First-principles data

| Formula | Space group | System | Method | Remark | Result |
|---|---|---|---|---|---|
| hexagonal La$_{2}$O$_{3}$ | P-3m1 | N–Al complex (NO–AlLa), charge 0, spin 1/2, on the O site with 6 La at a mean 2.73 Å, about Cs symmetry, nucleus: O with 4 La at 2.36 to 2.48 Å, 4.75 Å from the atom with the most spin | DD-PBE0 on HSE06 geometries | this charge is never the stable one | isotropic ¹⁷O hyperfine coupling a -8.83 MHz; axial ¹⁷O hyperfine coupling b (A∥ = a + 2b) -3.17 MHz; quadrupole coupling eQVzz/h of ¹⁷O -0.66 MHz; net spin on the atom (in its Voronoi cell) 0.019 electrons |
| monoclinic HfO2 | P21/c | Ti on Hf's site next to interstitial Li, charge -1, spin 1, about C1 symmetry, nucleus: O with 1 Li at 2.14 Å, 3 Hf at 2.16 to 2.22 Å and 1 Ti at 2.29 Å, 2.29 Å from the atom with the most spin | DD-PBE0 on HSE06 geometries | - | isotropic ¹⁷O hyperfine coupling a 0.98 MHz; axial ¹⁷O hyperfine coupling b (A∥ = a + 2b) -0.81 MHz; quadrupole coupling eQVzz/h of ¹⁷O 0.78 MHz; net spin on the atom (in its Voronoi cell) 0.028 electrons |
| ZrSiO4 | I41/amd | N on O's site, charge +2, spin 1/2, about C1 symmetry, nucleus: O with 1 Si at 1.60 Å and 2 Zr at 2.15 to 2.35 Å, 2.5 Å from the atom with the most spin | r²SCAN on HSE06 geometries | a lower, rearranged state exists; in a test radical the isotropic part was over 25% off the all-electron value | isotropic ¹⁷O hyperfine coupling a -9.01 MHz; axial ¹⁷O hyperfine coupling b (A∥ = a + 2b) -9.43 MHz |
| anatase TiO$_{2}$ | I4$_{1}$/amd | vanadium atom occupying a Ti lattice site, charge -1, spin 1, about C2v symmetry, nucleus: O with 2 Ti at 1.88 to 1.89 Å and 1 V at 2.07 Å, 2.07 Å from the atom with the most spin | DD-PBE0 on HSE06 geometries | - | isotropic ¹⁷O hyperfine coupling a 1.26 MHz; axial ¹⁷O hyperfine coupling b (A∥ = a + 2b) -1.29 MHz; quadrupole coupling eQVzz/h of ¹⁷O 1.58 MHz; net spin on the atom (in its Voronoi cell) 0.013 electrons |
| HfZrO4 | Pc | Cr on Hf's site, polar orthorhombic phase, Hf and Zr in alternate (001) planes, charge 0, spin 1, about C1 symmetry, nucleus: O with 1 Cr at 1.96 Å, 1 Hf at 2.03 Å and 1 Zr at 2.15 Å, 1.96 Å from the atom with the most spin | HSE06 | - | isotropic ¹⁷O hyperfine coupling a 2.39 MHz; axial ¹⁷O hyperfine coupling b (A∥ = a + 2b) 2.67 MHz; quadrupole coupling eQVzz/h of ¹⁷O -3.32 MHz; field-gradient asymmetry η 0.79; net spin on the atom (in its Voronoi cell) 0.012 electrons; net s spin on the atom (in its PAW sphere) -0.001 electrons |
| β-Ga2O3 | C2/m | Al on Ga's site next to Li on Ga's site, charge +1, spin 3/2, on the Ga site with 4 O at a mean 1.84 Å and the Ga site with 6 O at a mean 2.00 Å, about C1 symmetry, nucleus: O with 3 Ga at 1.85 to 2.01 Å, 4.93 Å from the atom with the most spin | PBEsol on HSE06 geometries | the ground state is unsure | isotropic ¹⁷O hyperfine coupling a -9.10 MHz; axial ¹⁷O hyperfine coupling b (A∥ = a + 2b) -10.9 MHz; quadrupole coupling eQVzz/h of ¹⁷O 2.15 MHz; net spin on the atom (in its Voronoi cell) 0.202 electrons |
| HfSiO$_{4}$ | I4$_{1}$/amd | Co atom occupying a Hf lattice site (CoHf), charge -2, spin 3/2, about Cs symmetry, nucleus: O with 1 Si at 1.61 Å, 1 Co at 2.15 Å and 1 Hf at 2.16 Å, 2.15 Å from the atom with the most spin, mean of 2 alike | r²SCAN on HSE06 geometries | in a test radical the isotropic part was over 25% off the all-electron value | isotropic ¹⁷O hyperfine coupling a -14.7 MHz; axial ¹⁷O hyperfine coupling b (A∥ = a + 2b) -2.08 MHz |
| α-Al$_{2}$O$_{3}$ | R-3c | N–Mg complex (NO–MgAl), charge -1, spin 1/2, about C1 symmetry, nucleus: O with 3 Al at 1.82 to 1.92 Å and 1 Mg at 1.97 Å, 2.88 Å from the atom with the most spin | HSE06 | - | isotropic ¹⁷O hyperfine coupling a -8.59 MHz; axial ¹⁷O hyperfine coupling b (A∥ = a + 2b) -3.47 MHz; quadrupole coupling eQVzz/h of ¹⁷O 2.40 MHz; field-gradient asymmetry η 0.58; net spin on the atom (in its Voronoi cell) 0.020 electrons; net s spin on the atom (in its PAW sphere) 0.001 electrons |
| wurtzite ZnO | P6$_{3}$mc | Te atom occupying an O lattice site (TeO), charge +1, spin 1/2, about C1 symmetry, nucleus: O with 4 Zn at 1.94 to 2.00 Å, 3.37 Å from the atom with the most spin | r²SCAN on HSE06 geometries | in a test radical the isotropic part was over 25% off the all-electron value | isotropic ¹⁷O hyperfine coupling a -19.4 MHz; axial ¹⁷O hyperfine coupling b (A∥ = a + 2b) -10.7 MHz |
| monoclinic ZrO$_{2}$ | - | W atom occupying a Zr lattice site (WZr), charge 0, spin 1, about C1 symmetry, nucleus: O with 1 W at 2.12 Å and 3 Zr at 2.15 to 2.26 Å, 2.12 Å from the atom with the most spin | DD-PBE0 on HSE06 geometries | - | isotropic ¹⁷O hyperfine coupling a -0.33 MHz; axial ¹⁷O hyperfine coupling b (A∥ = a + 2b) -2.73 MHz; quadrupole coupling eQVzz/h of ¹⁷O -1.98 MHz; net spin on the atom (in its Voronoi cell) 0.059 electrons |
| cubic In$_{2}$O$_{3}$ | - | vacancy–Mo complex (VIn–MoIn), charge +1, spin 1/2, on the In site with 6 O at a mean 2.18 Å and the In site with 6 O at a mean 2.19 Å, about C1 symmetry, nucleus: O with 3 In at 2.16 to 2.30 Å, with the most spin | HSE06 | this charge is never the stable one | isotropic ¹⁷O hyperfine coupling a -44.7 MHz; axial ¹⁷O hyperfine coupling b (A∥ = a + 2b) -129 MHz; quadrupole coupling eQVzz/h of ¹⁷O -14.3 MHz; field-gradient asymmetry η 0.18; net spin on the atom (in its Voronoi cell) 0.891 electrons; net s spin on the atom (in its PAW sphere) 0.012 electrons |
| α-quartz GeO$_{2}$ | P3$_{1}$21 | N–Hf complex (NO–HfGe), charge +1, spin 1, about C1 symmetry, nucleus: O with 1 Ge at 1.73 Å and 1 Hf at 1.92 Å, 2.82 Å from the atom with the most spin | PBEsol on HSE06 geometries | - | isotropic ¹⁷O hyperfine coupling a -4.56 MHz; axial ¹⁷O hyperfine coupling b (A∥ = a + 2b) -2.90 MHz; quadrupole coupling eQVzz/h of ¹⁷O -4.65 MHz; net spin on the atom (in its Voronoi cell) 0.036 electrons |
| α-quartz SiO$_{2}$ | P3$_{2}$21 | Na–Zr complex ($\mathrm{Na_{i}}$–$\mathrm{Zr_{Si}}$), charge 0, spin 1/2, about C1 symmetry, nucleus: O with 1 Si at 1.58 Å and 1 Zr at 1.98 Å, 1.98 Å from the atom with the most spin | r²SCAN on HSE06 geometries | this charge is never the stable one; in a test radical the isotropic part was over 25% off the all-electron value | isotropic ¹⁷O hyperfine coupling a 1.01 MHz; axial ¹⁷O hyperfine coupling b (A∥ = a + 2b) -3.04 MHz |
| cubic Y2O3 | Ia-3 | Al on Y's site next to N on O's site, charge 0, spin 1/2, on the Y site with 6 O at a mean 2.28 Å, about C1 symmetry, nucleus: O with 4 Y at 2.23 to 2.34 Å, 3.14 Å from the atom with the most spin | DD-PBE0 on HSE06 geometries | - | isotropic ¹⁷O hyperfine coupling a -6.22 MHz; axial ¹⁷O hyperfine coupling b (A∥ = a + 2b) -3.10 MHz; quadrupole coupling eQVzz/h of ¹⁷O 0.79 MHz; net spin on the atom (in its Voronoi cell) 0.018 electrons |
| periclase (MgO) | - | Sc–Al complex (ScMg–AlMg), charge +1, spin 1/2, about C2v symmetry, nucleus: O with 1 Al at 1.96 Å and 5 Mg at 2.10 to 2.23 Å, 4.62 Å from the atom with the most spin, mean of 2 alike | PBEsol on HSE06 geometries | - | isotropic ¹⁷O hyperfine coupling a -23.2 MHz; axial ¹⁷O hyperfine coupling b (A∥ = a + 2b) -0.14 MHz; quadrupole coupling eQVzz/h of ¹⁷O -1.53 MHz; net spin on the atom (in its Voronoi cell) 0.005 electrons |
| hexagonal BN | - | O–Al complex (ON–AlB), at the measured lattice, charge 0, spin 1/2, about Cs symmetry, nucleus: O with 2 B at 1.43 Å and 1 Al at 1.88 Å, part of the defect, 3.26 Å from the atom with the most spin | r²SCAN on HSE06 geometries | in a test radical the isotropic part was over 25% off the all-electron value | isotropic ¹⁷O hyperfine coupling a -59.2 MHz; axial ¹⁷O hyperfine coupling b (A∥ = a + 2b) -7.07 MHz |
| antiferrodistortive SrTiO$_{3}$ | - | vacancy–Mg complex (VO–MgTi), charge +1, spin 1/2, on the O site with 4 Sr and 2 Ti at a mean 2.49 Å, about C1 symmetry, nucleus: O with 2 Ti at 1.87 to 2.07 Å and 3 Sr at 2.60 to 3.04 Å, 2.69 Å from the atom with the most spin | HSE06 | this charge is never the stable one; some of the distortion may be the host's own | isotropic ¹⁷O hyperfine coupling a -1.12 MHz; axial ¹⁷O hyperfine coupling b (A∥ = a + 2b) -2.72 MHz; quadrupole coupling eQVzz/h of ¹⁷O -1.34 MHz; field-gradient asymmetry η 0.79; net spin on the atom (in its Voronoi cell) 0.012 electrons; net p spin on the atom (in its PAW sphere) 0.013 electrons |
| rutile SnO2 | P42/mnm | Ta on Sn's site next to Zn on Sn's site, charge +1, spin 1, about C1 symmetry, nucleus: O with 2 Sn at 2.15 to 2.16 Å and 1 Zn at 2.31 Å, with the most spin | HSE06 | - | isotropic ¹⁷O hyperfine coupling a -25.1 MHz; axial ¹⁷O hyperfine coupling b (A∥ = a + 2b) -67.2 MHz; quadrupole coupling eQVzz/h of ¹⁷O -14.2 MHz; field-gradient asymmetry η 0.36; net spin on the atom (in its Voronoi cell) 0.931 electrons; net s spin on the atom (in its PAW sphere) 0.013 electrons |